harmonic transition-state theory on optB88-vdW//rev-vdW-DF2 predicts that C2H2* → 2 CH* on N-precovered Rh(111) (4.0 N/nm²) (surface cell area 1.01 nm²) (remark: the same calculation in rev-vdW-DF2 missed its lab check on clean surfaces' barriers; the saddle has no imaginary mode on a rigid slab; any barrier to entering the layer is left out; DFT didn't follow the whole path) has a base-10 logarithm of the reaction probability per incident gas molecule at 300 °C, if not blocked by the layer of 0.0. PBEsol molecular dynamics predicts that one impact of a neutral 25 eV Ar atom on fluorinated (-111) facet of m-HfO2 carrying 18.3 F per nm² (incident along the normal, aimed at a point 0.1 Å from the middle of the widest gap between the top atoms, on a line that passes 1.73 Å from F 1.0 Å above the top and 1.85 Å from F 0.3 Å above the top, slab at 0 K) (remark: not checked against measurements; one trajectory, not a mean) has a number of the slab's bonds left broken (between the atoms that remain, after relaxing) of 1 and a number of new bonds in the slab (between the atoms that remain, after relaxing) of 0.00.